DFT results

| compound | space group | theory | result |
|---|---|---|---|
| tetragonal La4In2O | I4/mmm, #139 | DFT-r2SCAN | mass per unit volume 6.27 g/cm^3; energy above the lowest-energy combination of other phases 82 meV atom⁻¹; cohesive energy (E_coh) 4.58 eV per atom; density of states at the Fermi level 0.39 per eV per atom |
| monoclinic InAsS4 | P2/m, #10 | vdW-DF3-opt2 | mass per unit volume 4.22 g/cm^3; energy above the lowest-energy combination of other phases 184 meV atom⁻¹; density of states at the Fermi level 0.27 per eV per atom |
| monoclinic NaCaMgFeSi4O12 | C2, #5 | r2SCAN+U | mass per unit volume 3.42 g/cm^3; energy above the lowest-energy combination of other phases 0 meV atom⁻¹ |
| tetragonal BaMgSbF | P4/nmm, #129 | DFT-r2SCAN | mass per unit volume 4.81 g/cm^3; energy above the lowest-energy combination of other phases -29 meV atom⁻¹; cohesive energy (E_coh) 4.00 eV per atom |
| tetragonal KPd2Pb2 | I4/mmm, #139 | DFT-r2SCAN | mass per unit volume 8.18 g/cm^3; energy above the lowest-energy combination of other phases 45 meV atom⁻¹; cohesive energy (E_coh) 3.23 eV per atom; density of states at the Fermi level 0.31 per eV per atom |
| triclinic Ga2Ge4O11 | P-1, #2 | r2SCAN+rVV10 | mass per unit volume 4.21 g/cm^3; energy above the lowest-energy combination of other phases 130 meV atom⁻¹; cohesive energy (E_coh) 5.00 eV per atom |
| orthorhombic Cu2MnTe3 | Imm2, #44 | DFT-r2SCAN | mass per unit volume 5.87 g/cm^3; energy above the lowest-energy combination of other phases 61 meV atom⁻¹; cohesive energy (E_coh) 3.17 eV per atom; density of states at the Fermi level 0.56 per eV per atom |
| Ga3BN4 | Pmn21 | DFT-r2SCAN | mass per unit volume 5.88 g/cm^3; energy above the lowest-energy combination of other phases 140 meV atom⁻¹; cohesive energy (E_coh) 4.93 eV per atom |
| monoclinic Th3Cu2Ge4 | C2/m, #12 | DFT-r2SCAN | mass per unit volume 9.72 g/cm^3; energy above the lowest-energy combination of other phases -17 meV atom⁻¹; cohesive energy (E_coh) 5.29 eV per atom; density of states at the Fermi level 0.23 per eV per atom |
| CaCu4P2 | R-3m | DFT-r2SCAN | mass per unit volume 5.74 g/cm^3; energy above the lowest-energy combination of other phases 38 meV atom⁻¹; cohesive energy (E_coh) 3.97 eV per atom; density of states at the Fermi level 0.19 per eV per atom |
| ScTi2Pb | Cmcm | DFT-r2SCAN | mass per unit volume 6.87 g/cm^3; energy above the lowest-energy combination of other phases -14 meV atom⁻¹; cohesive energy (E_coh) 4.38 eV per atom; density of states at the Fermi level 0.53 per eV per atom |
| orthorhombic SrGa2Se2S2 | Fddd, #70 | r2SCAN+rVV10 | mass per unit volume 4.30 g/cm^3; energy above the lowest-energy combination of other phases -2 meV atom⁻¹; cohesive energy (E_coh) 4.09 eV per atom |